Computed values

formula; case; functional; remark; result
amorphous InGaO_x (In/Ga = 2/1); "In atom (bonded to 5 O and 1 H; to 6 O without the defect; 2.17 Å from the defect) at an O vacancy holding two H (charge 0; as two H on metals; the missing O was bonded to 3 In and 1 Ga; nearest metals Ga at 1.9 Å, In at 2.2 Å, In at 2.3 Å, In at 2.5 Å and In at 3.4 Å)"; LAK on r²SCAN geometries; "such values missed their lab check, which had only other elements; a learned potential made the glass"; ¹¹⁵In quadrupolar coupling constant C_Q -221 MHz
amorphous In-Ga-Zn oxide (In:Ga:Zn = 4:2:3); "In atom (with a share of the trapped electrons; neighbours O at 2.16, 2.22 and 2.26 Å; H at 2.28 Å; nearest metal In at 2.80 Å; 1.71 Å from the defect) at an O vacancy holding one H (charge -1; as H on metal; the missing O was bonded to 2 In and 1 Zn; nearest metals In at 1.7 Å, In at 2.1 Å, Zn at 2.1 Å, In at 3.4 Å and In at 3.5 Å)"; LAK on r²SCAN geometries; "such values missed their lab check, which had only other elements; a learned potential made the glass; metals trap two of the electrons, and in HSE06 such forms are almost never as stable as charge +1"; "¹¹⁵In quadrupolar coupling constant C_Q -375 MHz; ηQ 0.19"
amorphous oxide with a metal composition of In:Ga:Zn = 2:2:1; "In atom (bonded to 6 O; to 5 O without the defect; 2.66 Å from the defect) at interstitial H (charge -1; as a hydroxyl; nearest metals Zn at 2.6 Å, In at 2.7 Å, In at 2.8 Å, In at 3.0 Å and Ga at 3.2 Å)"; LAK on r²SCAN geometries; "such values missed their lab check, which had only other elements; a learned potential made the glass; metals trap two of the electrons, and in HSE06 such forms are almost never as stable as charge +1; includes a lasting rearrangement of the glass"; ¹¹⁵In quadrupolar coupling constant C_Q -158 MHz
amorphous oxide with a metal composition of In:Ga:Zn = 3:1:1; "In atom (bonded to 5 O; to 6 O without the defect; 2.64 Å from the defect) at an O vacancy (charge 0; the missing O was bonded to 3 In and 1 Ga; nearest metals In at 2.1 Å, In at 2.1 Å, Ga at 2.2 Å, In at 2.4 Å and In at 2.6 Å)"; HSE06 on r²SCAN geometries; "such values missed their lab check, which had only other elements; a learned potential made the glass; it may ionize in a larger cell"; ¹¹⁵In quadrupolar coupling constant C_Q -150 MHz
amorphous InGaO_x (In/Ga = 3/1); "In atom (bonded to 6 O; 3.21 Å from the defect) at interstitial H (charge -1; as a hydroxyl; nearest metals Ga at 2.5 Å, Ga at 2.5 Å, In at 2.5 Å, In at 2.6 Å and In at 2.7 Å)"; r2SCAN; "such values missed their lab check, which had only other elements; a learned potential made the glass; metals trap two of the electrons, and in HSE06 such forms are almost never as stable as charge +1"; "¹¹⁵In quadrupolar coupling constant C_Q 233 MHz; ηQ 0.82"
amorphous InZnO_x (In/Zn = 5/1); "In atom (bonded to 6 O; 3.77 Å from the defect) at an O vacancy (charge +2; the missing O was bonded to 4 In; nearest metals In at 2.3 Å, In at 2.5 Å, In at 2.6 Å, In at 2.7 Å and Zn at 3.2 Å)"; LAK on r²SCAN geometries; "such values missed their lab check, which had only other elements; a learned potential made the glass; the sign means little, as η is near 1"; ¹¹⁵In quadrupolar coupling constant C_Q 168 MHz
amorphous InGaO_x (In/Ga = 1/1); In atom (bonded to 6 O at 2.10 to 2.36 Å) (the lower in coupling of 2 such), quenched structure 3, no defects; LAK on r²SCAN geometries; "such values missed their lab check, which had only other elements; a learned potential made the glass"; ¹¹⁵In quadrupolar coupling constant C_Q 73 MHz
amorphous oxide with a metal composition of In:Ga:Zn = 5:1:6; "In atom (bonded to 5 O; 3.98 Å from the defect) (the higher in coupling of 2 such) at an O vacancy holding two H (charge 0; as two H on metals; the missing O was bonded to 3 In; nearest metals In at 2.0 Å, In at 2.4 Å, In at 2.5 Å, In at 2.6 Å and In at 3.1 Å)"; r2SCAN; "such values missed their lab check, which had only other elements; a learned potential made the glass; includes a lasting rearrangement of the glass"; "¹¹⁵In quadrupolar coupling constant C_Q 130 MHz; ηQ 0.28"
amorphous oxide with a metal composition of In:Ga:Zn = 10:1:1; "In atom (bonded to 5 O; 3.81 Å from the defect) at an O vacancy (charge +2; the missing O was bonded to 3 In; nearest metals In at 1.9 Å, In at 2.2 Å, In at 2.6 Å, In at 3.5 Å and In at 3.7 Å)"; r2SCAN; "such values missed their lab check, which had only other elements; a learned potential made the glass; the structure isn't a minimum in HSE06; includes a lasting rearrangement of the glass; the sign means little, as η is near 1"; "¹¹⁵In quadrupolar coupling constant C_Q -203 MHz; ηQ 0.95"
amorphous InGaZnO4 of low density (5.53 g/cm³); "In atom (with a share of the trapped electrons; neighbours O at 2.13, 2.25, 2.29 and 2.64 Å; nearest metal In at 2.85 Å; 1.93 Å from the defect) at an O vacancy holding one H (charge -1; as H on metal; the missing O was bonded to 2 In and 1 Ga; nearest metals In at 1.9 Å, Ga at 1.9 Å, In at 2.1 Å, Zn at 3.9 Å and Zn at 3.9 Å)"; HSE06 on r²SCAN geometries; "such values missed their lab check, which had only other elements; a learned potential made the glass; metals trap two of the electrons, and in HSE06 such forms are almost never as stable as charge +1"; "¹¹⁵In quadrupolar coupling constant C_Q 350 MHz; ηQ 0.74"
amorphous oxide with a metal composition of In:Ga:Zn = 2:1:1; "In atom (bonded to 5 O; 3.75 Å from the defect) at interstitial H (charge -1; as H on metal; nearest metals Ga at 1.7 Å, Ga at 1.7 Å, Ga at 2.8 Å, Ga at 3.1 Å and Zn at 3.3 Å)"; r2SCAN; "such values missed their lab check, which had only other elements; a learned potential made the glass; usually not the lowest form at this charge; the sign means little, as η is near 1"; "¹¹⁵In quadrupolar coupling constant C_Q -159 MHz; ηQ 0.94"
amorphous oxide with a metal composition of In:Ga:Zn = 3:1:2; "In atom (neighbours O at 2.03, 2.14, 2.15, 2.15 and 2.35 Å; nearest metal Zn at 3.01 Å; 2.36 Å from the defect) at an O vacancy (charge +2; the missing O was bonded to 3 In and 1 Zn; nearest metals In at 2.4 Å, In at 2.4 Å, In at 2.4 Å, Zn at 2.9 Å and In at 3.2 Å)"; HSE06 on r²SCAN geometries; "such values missed their lab check, which had only other elements; a learned potential made the glass"; "¹¹⁵In quadrupolar coupling constant C_Q -341 MHz; ηQ 0.34"
amorphous oxide with a metal composition of In:Ga:Zn = 1:2:1; "In atom (bonded to 5 O; to 6 O without the defect; 3.94 Å from the defect) at an O vacancy holding one H (charge -1; as H on metal; the missing O was bonded to 1 In, 2 Ga and 1 Zn; nearest metals Zn at 1.8 Å, In at 2.2 Å, Ga at 2.4 Å, Ga at 3.1 Å and Zn at 3.4 Å)"; HSE06 on r²SCAN geometries; "such values missed their lab check, which had only other elements; a learned potential made the glass; it may ionize in a larger cell; metals trap two of the electrons, and in HSE06 such forms are almost never as stable as charge +1; the sign means little, as η is near 1"; ¹¹⁵In quadrupolar coupling constant C_Q -254 MHz
amorphous oxide with a metal composition of In:Ga:Zn = 4:1:1; In atom (bonded to 5 O at 2.06 to 2.19 Å) (the lower in coupling of 2 such), quenched structure 1, no defects; HSE06 on r²SCAN geometries; "such values missed their lab check, which had only other elements; a learned potential made the glass"; ¹¹⁵In quadrupolar coupling constant C_Q -151 MHz
amorphous In-Zn oxide (In:Zn = 1:1); "In atom (bonded to 6 O; 3.77 Å from the defect) at interstitial H (charge -1; as a hydroxyl; nearest metals In at 2.6 Å, In at 2.7 Å, In at 2.7 Å, Zn at 2.9 Å and Zn at 3.1 Å)"; LAK on r²SCAN geometries; "such values missed their lab check, which had only other elements; a learned potential made the glass; metals trap two of the electrons, and in HSE06 such forms are almost never as stable as charge +1; includes a lasting rearrangement of the glass"; ¹¹⁵In quadrupolar coupling constant C_Q -102 MHz
amorphous In-Ga-Zn oxide (In:Ga:Zn = 2:1:2); "In atom (bonded to 5 O; to 6 O without the defect; 2.37 Å from the defect) at an O vacancy holding one H (charge -1; as H on metal; the missing O was bonded to 3 In and 1 Ga; nearest metals Ga at 1.6 Å, In at 2.2 Å, In at 2.4 Å, In at 2.5 Å and Ga at 3.4 Å)"; r2SCAN; "such values missed their lab check, which had only other elements; a learned potential made the glass; it may ionize in a larger cell; metals trap two of the electrons, and in HSE06 such forms are almost never as stable as charge +1; includes a lasting rearrangement of the glass"; "¹¹⁵In quadrupolar coupling constant C_Q 183 MHz; ηQ 0.84"
amorphous In2O3; "In atom (bonded to 6 O; 3.01 Å from the defect) at interstitial H (charge -1; as H on metal; nearest metals In at 1.8 Å, In at 2.0 Å, In at 2.2 Å, In at 3.0 Å and In at 3.4 Å)"; r2SCAN; "such values missed their lab check, which had only other elements; a learned potential made the glass; usually not the lowest form at this charge; includes a lasting rearrangement of the glass; the sign means little, as η is near 1"; "¹¹⁵In quadrupolar coupling constant C_Q 148 MHz; ηQ 0.92"
amorphous oxide with a metal composition of In:Ga:Zn = 5:1:3; "In atom (bonded to 5 O; to 4 O without the defect; 3.47 Å from the defect) at an O vacancy (charge +2; the missing O was bonded to 1 Ga and 2 Zn; nearest metals Zn at 2.4 Å, Ga at 2.5 Å, Zn at 2.7 Å, Zn at 3.0 Å and Zn at 3.4 Å)"; HSE06 on r²SCAN geometries; "such values missed their lab check, which had only other elements; a learned potential made the glass; includes a lasting rearrangement of the glass; the sign means little, as η is near 1"; ¹¹⁵In quadrupolar coupling constant C_Q -271 MHz
amorphous oxide with a metal composition of In:Ga:Zn = 1:1:4; In atom (bonded to 6 O at 2.12 to 2.33 Å), quenched structure 2, no defects; r²SCAN with semicore states; "such values missed their lab check, which had only other elements; a learned potential made the glass"; ¹¹⁵In quadrupolar coupling constant C_Q -161 MHz
amorphous InZnO_x (In/Zn = 1/2); In atom (bonded to 5 O at 2.06 to 2.19 Å), quenched structure 2, no defects; LAK on r²SCAN geometries; "such values missed their lab check, which had only other elements; a learned potential made the glass"; ¹¹⁵In quadrupolar coupling constant C_Q 133 MHz
amorphous In-Zn oxide (In:Zn = 2:1); In atom (bonded to 6 O at 2.13 to 2.27 Å), defect-free, quenched sample 2; r2SCAN; "such values missed their lab check, which had only other elements; a learned potential made the glass"; "¹¹⁵In quadrupolar coupling constant C_Q 154 MHz; ηQ 0.87"